β-trisilicon tetranitride, Ta_i, charge +1, spin 1, about S6 symmetry, nucleus: N with 3 Si at 1.71 to 1.73 Å, 4.46 Å from the atom with the most spin, mean of 6 alike by r2SCAN on HSE06 geometries => ¹⁴N NQCC -2.39 MHz, net spin within the atom's Voronoi cell 0.002 electrons
gallium mononitride, (V_Ga + V_N) complex, charge +2, spin 1, about Cs symmetry, nucleus: N with 4 Ga at 1.94 to 1.95 Å, 3.0 Å from the atom with the most spin, mean of 2 alike by r2SCAN on HSE06 geometries => ¹⁴N NQCC -0.08 MHz, net spin within the atom's Voronoi cell 0.039 electrons
aluminium nitride, Al_N, charge +1, spin 3/2, about C3v symmetry, nucleus: N with 4 Al at 1.86 to 1.91 Å, 3.19 Å from the atom with the most spin, mean of 6 alike by DD-PBE0 on HSE06 geometries (remark: the sign means little, as η is near 1) => ¹⁴N NQCC -0.34 MHz
zinc monoxide, (N_O + N_O) complex, charge +1, spin 1/2, about C1 symmetry, nucleus: N with 1 N at 1.18 Å and 2 Zn at 2.10 to 2.16 Å, part of the defect and with the most spin by r2SCAN on HSE06 geometries (remark: this charge is never the stable one) => ¹⁴N NQCC 4.75 MHz, net spin within the atom's Voronoi cell 0.425 electrons
boron nitride (space group F-43m, cubic), O_N, charge 0, spin 1/2, about Td symmetry, nucleus: N with 4 B at 1.56 to 1.57 Å, 2.98 Å from the atom with the most spin, mean of 6 alike by r2SCAN on HSE06 geometries (remark: this charge is never the stable one; may not be the lowest state of this charge; not fully relaxed; the cell is far too small for this state) => ¹⁴N NQCC -0.03 MHz, net spin within the atom's Voronoi cell 0.004 electrons
Si2N2O (space group Cmc21), Sn on Si's site, charge -1, spin 1/2, about C1 symmetry, nucleus: N with 2 Si at 1.66 Å and 1 Sn at 2.07 Å, 2.07 Å from the atom with the most spin by r2SCAN on HSE06 geometries (remark: this charge is never the stable one) => ¹⁴N NQCC -1.70 MHz, net spin within the atom's Voronoi cell 0.159 electrons